First-principles data

formula & system & theory & remark & result \\
\hline
thermal ALD of TiSi2 on Si-terminated C54-TiSi2(111) using a TiCl4/SiCl4/H2 pulse sequence & doses: 10 Pa for 2 s then 100 Pa for 10 s then 100 Pa for 10 s, with 5 s purges & a mean-field microkinetic model on optB88-vdW//rev-vdW-DF2 (worse than guessing on published processes) & this model missed its lab check; saturation is unsure, as dense layers rebuild the surface; etching; that may be false, as this functional puts deposition too far uphill & net GPC (Si, 400 °C) -0.86 atoms/nm²; net GPC (Ti, 400 °C) -0.43 atoms/nm² \\
thermal ALD cycle W(C6H6)2 → purge → SiH3N(CH3)2 → purge for WSi2 on Si-terminated WSi2(112) of the tetragonal phase & doses: 10 Pa for 2 s then 100 Pa for 10 s, with 5 s purges & a mean-field microkinetic model on rev-vdW-DF2 (worse than guessing on published processes) & this model missed its lab check; the model has no sink for the precursor's carbon, so any that stays limits growth; saturation is unsure, as dense layers rebuild the surface; no growth of WSi2, with solid C favoured; that may be false, as this functional puts deposition too far uphill & net GPC (Si, 400 °C) 0.00 atoms/nm²; net GPC (W, 400 °C) 0.00 atoms/nm² \\
thermal atomic layer deposition of TaSi2 on the silicon-terminated (10-12) surface of TaSi2 from Ta(N(CH3)2)5 followed by SiH2I2 & doses: 10 Pa for 2 s then 100 Pa for 10 s, with 5 s purges & a mean-field microkinetic model on r2SCAN+rVV10//rev-vdW-DF2 (worse than guessing on published processes) & this model missed its lab check; the model has no sink for the precursor's carbon, so any that stays limits growth; saturation is unsure, as dense layers rebuild the surface; no growth of TaSi2, with solid SiC favoured; that may be false, as this functional puts deposition too far uphill; not yet steady & net GPC (Si, 400 °C) 0.025 atoms/nm²; net GPC (Ta, 400 °C) 0.012 atoms/nm² \\